Simulation summary

Ge(001)-(2×1):Cl, reaction H2(g) + Cl* → H* + HCl(g) (exchange with a surface group; the two bonds swap partners) at a surface Ge atom, 2.56 nm² supercell by RPBE//r2SCAN+rVV10 (remark: not checked against measurements) -> adsorption energy before reaction (negative if bound) 0.02 eV, reaction energy (from the separated reactants to the separated products) 0.34 eV, reaction energy (from the separated reactants to the adsorbed products, before desorption) 0.89 eV, desorption energy of the gaseous product -0.55 eV
niobium mononitride [P-6m2, hexagonal], Mo diffusion by exchange with a vacancy, Nb-site substitutional–vacancy pair, vacancy also on the Nb site by optB86b-vdW on r2SCAN geometries (remark: not checked against measurements; activation energies built on it missed their lab check) -> migration barrier (along [001]) 3.23 eV, upper bound on the migration barrier (in all three dimensions) 3.49 eV, top of the highest hop in which the guest moves (above the lowest guest-vacancy pair) 1.68 eV
the gas-phase abstraction ZnCl2 + H → ZnCl + HCl by PBE0-D3(BJ)//ωB97X-D3(BJ) (remark: the same calculation in ωB97M-V missed its lab check on activation energies) -> activation enthalpy at 298 K (from separated reactants, doublet path) 16.1 kJ/mol
aqueous [In(C3H5O3)(H2O)4]²⁺, octahedral, singlet, ligand bound by 1 alcohol OH and 1 carboxyl O, protonated at coordinated alcohol O; ligand, in any protonation state: L-lactate by B3LYP-D4/C-PCM with no outer waters -> bond length from In to the ligand's carboxyl O 2.118 Å, bond length from In to the ligand's alcohol OH 2.220 Å, shortest bond length from In to water 2.192 Å, longest bond length from In to water 2.217 Å
glassy HfO2, reaction Hf-O + NH3 → Hf-NH2 + H-O of one molecule with one Hf-O bond, for one representative 2.04 Å Hf–O bond, attacked Hf coordinated by 6 O, leaving O by 3 Hf, at 103° and 140° to the breaking bond by rev-vdW-DF2 on r2SCAN+rVV10 geometries (remark: barely checked against measurements; a learned potential made the glass; other bonds change too; probably about 0.2 eV too low, to judge by coupled cluster on molecules; the search is unsure in glasses with a metal; the attacked bond doesn't fully break; counted from a lower form of the glass) -> transition-state energy (relative to the free gas and the empty glass) 2.77 eV
silicon carbide [P6_3mc, hexagonal], F_i at the 90° C-core Shockley partial in the basal plane, 4H polytype, Burgers vector 1/3⟨1-100⟩, line along ⟨11-20⟩, glide plane (0001), core structure: glide set, with the single-period reconstruction, one defect per 12.3 Å of line by DFT-r2SCAN (remark: this method missed its lab check in Si; the clean core has a lower form, which was corrected for; the core shifts or is rebuilt, so it depends on the defects' spacing) -> binding energy to the dislocation (positive if they attract, Fermi level at mid-gap, charge +2 at the core and -1 in the bulk) 2.22 eV, binding energy to the dislocation (positive if they attract, charge +1) 3.77 eV, binding energy to the dislocation (positive if they attract, charge -1) 1.61 eV
gaseous GeOF, name: fluorooxogermanium by r2SCAN-D4//ωB97X-D3(BJ) (remark: not checked against measurements) -> vertical ionization energy 11.15 eV, adiabatic ionization energy 10.39 eV, vertical electron affinity 2.93 eV, adiabatic electron affinity 3.14 eV, anion vertical detachment energy 3.33 eV
tungsten carbide [P-6m2, hexagonal], freestanding (0001) thin film (t = 2.41 nm), thickness 17 atomic layers, two W-terminated surfaces, T = 300 K, I ∥ [11-20] by RPBE on rescaled r2SCAN geometries (remark: not checked against measurements) -> ballistic conductance per width 10.1 G₀/nm, ballistic conductance per cross-sectional area 0.323 ×10¹⁵ S/m², ratio to the bulk's ballistic conductance per area 1.17, ratio to the bulk's conductivity (at the same constant relaxation time) 1.16
diamond cubic silicon [Fd-3m, cubic], Zr interstitial, charge +1, spin 3/2, about Td symmetry, nucleus: Si with 4 Si at 2.35 to 2.36 Å, 8.06 Å from the atom with the most spin, mean of 24 alike by r2SCAN on HSE06 geometries -> net spin on the atom (in its Voronoi cell) 0.005 electrons
bare W(110) slab, reaction Hf(NMe2)4 → C8H23HfN4* + H* (by C-H scission; Hf(NMe2)4 = tetrakis(dimethylamido)hafnium) at a full inhibitor layer of hexafluoroacetylacetone (enol) (bound by Hhfac → C5HO2F6* + ½ H2; 2.0 per nm²), surface cell area 1.48 nm² by r2SCAN+rVV10 (remark: not checked against measurements; the inhibitors move aside, over an unknown barrier) -> transition-state energy (relative to the separated reactants) -0.58 eV, activation barrier (from the adsorbed state) 0.50 eV, shift of the transition-state energy by the inhibitor (inhibited less uninhibited surface, each at its best site) 3.04 eV
pristine (100) surface of TiN, reaction MoO2Br2 → MoO2Br2* (between the inhibitors) at a full inhibitor layer of aniline (bound by aniline → C6H6N* + ½ H2; 4.5 per nm²), surface cell area 1.78 nm² by rev-vdW-DF2//r2SCAN+rVV10 (remark: not checked against measurements; the top may be a constrained point on the way into the layer) -> transition-state energy (relative to the separated reactants) 0.62 eV
InGaZnO4 (amorphous, low density, 5.24 g/cm³), Ga atom (neighbours O at 1.84, 1.85, 1.89 and 1.97 Å; nearest metal In at 3.06 Å; 1.76 Å from the defect) at an O vacancy (charge +1; the missing O was bonded to 2 Ga and 1 Zn; nearest metals Ga at 1.8 Å, Ga at 1.8 Å, Zn at 2.2 Å, Ga at 3.2 Å and In at 3.4 Å) by LAK on r2SCAN geometries (remark: not checked against measurements; a learned potential made the glass; the isotropic part lacks core polarization; this form is never the stable one in HSE06) -> isotropic ⁶⁹Ga hyperfine coupling 308 MHz, principal ⁶⁹Ga hyperfine value (smallest in size) 285 MHz, principal ⁶⁹Ga hyperfine value (middle in size) 287 MHz, principal ⁶⁹Ga hyperfine value (largest in size) 352 MHz
gas-phase ligand exchange SiH(N(CH3)2)3 + AlH3 → SiH2(N(CH3)2)2 + AlH2(N(CH3)2) by PW6B95-D3(BJ)//ωB97X-D3(BJ) (remark: not checked against measurements) -> reaction enthalpy at 298 K -30.8 kJ/mol
the aqueous equilibrium [Fe(OH)2(H2O)3] ⇌ [Fe(OH)3(H2O)]⁻ + H2O + H⁺ by ωB97M-V/C-PCM//B3LYP-D4 with no outer waters and a literature proton hydration energy (remark: the same calculation in ωB97M-V/SMD missed its lab check) -> pKa at 25 °C 14.0
a-InGaZnO (In:Ga:Zn = 1:1:4) with one O atom replaced by N, O site originally coordinated by three Zn (1.87, 1.92, 1.93 Å) and one In (2.24 Å), EF at the CBM, referenced to ½N2 and ½O2 by DD-PBE0 (remark: a learned potential made the glass; not checked against measurements, and a related check on crystals missed; a single hole may be bound too weakly; one site in one model) -> formation energy (charge 0) 4.91 eV
a-InGaZnO (In:Ga:Zn = 2:1:2), Zn atom (bonded to 4 O; to 5 O without the defect; 2.74 Å from the defect) at interstitial H (charge -1; as a hydroxyl; nearest metals Zn at 2.4 Å, In at 2.5 Å, Zn at 2.7 Å, Zn at 2.7 Å and In at 2.9 Å) by HSE06 on r2SCAN geometries (remark: such values missed their lab check; a learned potential made the glass; metals trap two of the electrons, and in HSE06 such forms are almost never as stable as charge +1; includes a lasting rearrangement of the glass) -> quadrupole coupling C_Q of ⁶⁷Zn 24.3 MHz
OH-terminated amorphous SiO2 (4.1 OH nm⁻²), H2O adsorbed on a full inhibitor layer of pivalic acid (bound by tBuCOOH + OH* → C5H9O2* + H2O; 2.8 per nm²), surface cell area 1.45 nm² by transition-state theory on HSE06-D3(BJ)//r2SCAN+rVV10 (remark: r2SCAN+rVV10 missed its lab check on layers' densities and losses; one patch of a glass that a learned potential made; the slab has a lower form) -> Arrhenius activation energy of molecular desorption (250 °C) 0.34 eV, log10 of the rate constant of molecular desorption in s⁻¹ (150 °C) 10.5, log10 of the rate constant of molecular desorption in s⁻¹ (250 °C) 11.3, log10 of the rate constant of molecular desorption in s⁻¹ (350 °C) 11.8, log10 of the rate constant of molecular desorption in s⁻¹ (450 °C) 12.1
a-InGaZnO (In:Ga:Zn = 5:1:6), Zn atom (neighbours O at 1.89, 1.91, 1.96 and 2.13 Å; nearest metal Zn at 2.74 Å; 2.26 Å from the defect) at interstitial H (charge +1; as a hydroxyl; nearest metals Zn at 2.2 Å, Zn at 2.3 Å, Zn at 2.4 Å, In at 2.8 Å and In at 2.9 Å) by DFT-r2SCAN (remark: not checked against measurements; a learned potential made the glass; without the cell's charged background, about 0.2 eV higher per unit of positive charge; with the core hole its sign may differ) -> initial-state Zn 1s binding-energy shift (relative to its element's mean in the defect-free film) 0.22 eV, initial-state Zn 1s binding-energy shift (relative to the same atom without the defect) 0.56 eV
N dangling bond (backed by three Ga) with added H near the interface of Al2O3 on GaN(0001), at a depth of 1.3 Å in GaN, measured from interface 2 between its N face (000-1) and Al2O3 by HISS (remark: one site in one model; a lower structure may be missing; not checked against measurements) -> passivation reaction energy (negative if exothermic) exchanging atoms with H2 molecules (Fermi level at mid-gap of GaN) -2.51 eV
Si-substituted Pbca ZrO2 (antipolar orthorhombic), Si/(all cations) = 6.25%, +2% biaxial strain relative to the polar phase's (111) plane, lowest-energy orientation for this phase, one Zr30Si2O64 SQS cell by DFT-r2SCAN (remark: not checked against measurements) -> calculated band gap (counting any defect levels) 3.92 eV
a-InGaZnO (In:Ga:Zn = 3:1:2), O atom (bonded to 3 In and 1 Zn; 3.91 Å from the defect) at interstitial H (charge -1; as a hydroxyl; nearest metals Ga at 2.3 Å, In at 2.7 Å, In at 2.7 Å, Zn at 3.1 Å and In at 3.2 Å) by DFT-r2SCAN (remark: not checked against measurements; a learned potential made the glass; metals trap two of the electrons, and in HSE06 such forms are almost never as stable as charge +1; includes a lasting rearrangement of the glass; without the cell's charged background, about 0.2 eV higher per unit of positive charge; with the core hole its sign may differ) -> initial-state O 1s binding-energy shift (relative to its element's mean in the defect-free film) -0.33 eV, initial-state O 1s binding-energy shift (relative to the same atom without the defect) -0.28 eV
the gas-phase dissociation NiPr2 → (CH3)2CHNC(CH3)2 + H, parent molecule: diisopropylaminyl radical by PBE0-D3(BJ)//ωB97X-D3(BJ) (remark: not checked against measurements) -> bond dissociation energy at 0 K 1.26 eV
a-Ga-Zn-O (cation ratio Ga:Zn = 5:1), O atom (bonded to 2 Ga and 1 Zn; 2.64 Å from the defect) at interstitial H (charge -1; as H on metal; nearest metals Ga at 1.6 Å, Ga at 2.4 Å, Ga at 2.9 Å, Ga at 3.0 Å and Zn at 3.1 Å) by DFT-r2SCAN (remark: not checked against measurements; a learned potential made the glass; usually not the lowest form at this charge; without the cell's charged background, about 0.2 eV higher per unit of positive charge; with the core hole its sign may differ) -> initial-state O 1s binding-energy shift (relative to its element's mean in the defect-free film) -0.21 eV, initial-state O 1s binding-energy shift (relative to the same atom without the defect) -0.04 eV
gas-phase dissociation TiCp(NH2)3 → Ti(NH2)3 + Cp by ωB97M-V//ωB97X-D3(BJ) (remark: not checked against measurements) -> bond dissociation energy at 0 K 3.15 eV
bulk ScF3 [Pm-3m], etch reaction ScF3(s) + 3 H(Me2amd)(g) → Sc(Me2amd)3(g) + 3 HF(g) (Me2amd = N,N'-dimethylacetamidinate) by rev-vdW-DF2//r2SCAN+rVV10 (remark: only r2SCAN+rVV10 has a lab check's verdict) -> overall reaction energy per atom removed 4.44 eV
Ru(10-15) with adsorbed CHCOH by optB88-vdW//rev-vdW-DF2 (remark: the same calculation in rev-vdW-DF2 missed its lab check on binding energies) -> harmonic free energy of adsorption at 10 Pa (200 °C) -2.32 eV, harmonic free energy of adsorption at 10 Pa (300 °C) -2.05 eV, harmonic free energy of adsorption at 10 Pa (400 °C) -1.77 eV
amorphous Ga2O3, O atom (neighbours Ga at 1.96 Å (which has 5 O), Ga at 1.97 Å (5 O), Ga at 2.01 Å (6 O); 2.62 Å from the defect) at interstitial H (charge -1; as H on metal; nearest metals Ga at 1.5 Å, Ga at 3.0 Å, Ga at 3.1 Å, Ga at 3.1 Å and Ga at 3.2 Å) by DFT-r2SCAN (remark: not checked against measurements; a learned potential made the glass; usually not the lowest form at this charge; without the cell's charged background, about 0.2 eV higher per unit of positive charge; with the core hole its sign may differ) -> initial-state O 1s binding-energy shift (relative to its element's mean in the defect-free film) -1.17 eV, initial-state O 1s binding-energy shift (relative to the same atom without the defect) -0.89 eV
Ir(CH2CHCH2)3 adsorbed on Al/Ir-terminated IrAl(110) by rev-vdW-DF2 (remark: this method missed its lab check on binding energies) -> harmonic free energy of adsorption at 10 Pa (200 °C) 0.67 eV, harmonic free energy of adsorption at 10 Pa (300 °C) 0.96 eV, harmonic free energy of adsorption at 10 Pa (400 °C) 1.25 eV
gaseous cyclo[CH2CH2CH2CH2CH2], 10 Pa in 100 Pa of N2 by unimolecular rate theory on ωB97M(2)//PBE0-D3(BJ) (remark: the same calculation in ωB97M-V missed its lab check on main-group rates; faster routes may be missing) -> log10 of an upper bound on the total one-step unimolecular decomposition rate in s⁻¹ (100 °C) -38.8, log10 of an upper bound on the total one-step unimolecular decomposition rate in s⁻¹ (200 °C) -26.8, log10 of an upper bound on the total one-step unimolecular decomposition rate in s⁻¹ (300 °C) -18.9, log10 of an upper bound on the total one-step unimolecular decomposition rate in s⁻¹ (400 °C) -13.4, temperature at which an upper bound on the total one-step unimolecular decomposition rate reaches 0.01 s⁻¹ 770 °C
rhombohedral aluminium fluoride, Ru interstitial by DFT-HSE06 (remark: a lower state may be missing; the carriers may be the host's own; a charge may not be stable; the guest may have taken a host atom's site; a further charge may be stable; this method missed its lab check) -> highest stable charge 4 e
Ir(111) slab with a p(2×2) array of O adatoms in threefold fcc positions (¼ monolayer), surface Ir atom (bonded to H and 9 Ir; 1.2 Å below the adsorbate-free surface's top heavy atom) beside reacted HCl (split into Cl (on Ir) and H (on Ir)), coverage = 0.98/nm2 by r2SCAN ΔSCF on r2SCAN+rVV10 geometries (remark: other products may be lower) -> core-level Ir 4f7/2 binding energy (from the Fermi level, calibrated to one measured line) 60.41 eV, core-level Ir 4f7/2 binding-energy shift (relative to the substrate's own line) -0.40 eV, initial-state part of the Ir 4f7/2 shift (relative to the substrate's own line) -0.60 eV, final-state (screening) part of the Ir 4f7/2 shift (relative to the substrate's own line) 0.20 eV
gas-phase dissociative electron attachment e⁻ + InCl2(OSiMe3) → InCl2 + OSiMe3⁻ by ωB97M-V//ωB97X-D3(BJ) (remark: not checked against measurements) -> thermochemical threshold energy at 0 K 0.80 eV